r2SCAN predicts that an O atom (bonded to 2 Ga and 1 Zn; 2.49 Å from the defect) at interstitial H (charge -1; as a hydroxyl; nearest metals Ga at 2.4 Å, Zn at 2.5 Å, Zn at 2.5 Å, Zn at 2.9 Å and Ga at 3.1 Å) in low-density a-InGaZnO4 (ρ = 5.53 g/cm³) (remark: such values missed their lab check; a learned potential made the glass; it may ionize in a larger cell; metals trap two of the electrons, and in HSE06 such forms are almost never as stable as charge +1; includes a lasting rearrangement of the glass) has a ¹⁷O quadrupolar coupling constant C_Q of 5.42 MHz and an electric field gradient asymmetry parameter of 0.11.